[r²SCAN] Al2 Hf1 N3 [P63/mmc]: calculated band-gap energy = 0.16 eV
[r2SCAN+rVV10] Cu1 F7 O1 Sn1 [C2/m]: ΔEf = -1.99 eV atom⁻¹
[PET-OMat, harmonic, on a structure that the potential relaxed and DFT didn't] Cr1 F8 Ti1 [P-1]: lowest zone-center optical phonon frequency (MLIP, imaginary shown as negative) = 65 cm-1, MLIP highest zone-center phonon frequency without the non-analytical correction = 778 cm-1, minimum phonon frequency over cell-doubling q-points with a machine-learned interatomic potential (negative values denote imaginary frequencies) = 16 cm-1, largest imaginary phonon frequency from a machine-learning potential (given as negative, 0 if none) = 0 cm-1, highest phonon wavenumber calculated with a machine-learning force field = 792 cm-1, ⟨ωph⟩ (ML potential) = 310 cm-1
[r²SCAN] YV5Co3 [Pmma] (remark: the magnetic order is undecided): net magnetization = 0.25 Bohr magnetons per atom